{"formula": "2H delafossite AlAuO2", "xc": "GW (G0W0@PBE)", "theoretical band gap [eV]": 1.71}